Computed values

Within DD-PBE0 on HSE06 geometries, gallium-site chromium in monoclinic gallium oxide (charge 0, spin 3/2, on the Ga site with 6 O at a mean 2.00 Å, about Cs symmetry, nucleus: Ga with 4 O at 1.83 to 1.86 Å, 3.3 Å from the atom with the most spin) (remark: the isotropic part lacks core polarization) is found to have an isotropic ⁶⁹Ga hyperfine coupling a of 8.66 MHz and an axial ⁶⁹Ga hyperfine coupling b (A∥ = a + 2b) of 0.77 MHz.
Within PBEsol, a 5-atom Ni cluster on monolayer 1T-HfS2 (unreacted with the surface) (remark: the same calculation in r2SCAN+rVV10 missed its lab check; rests on an intact structure that is metastable against reacting with the surface) is found to have an energy of the heaped or upright form less the flat-lying form of 2.48 eV.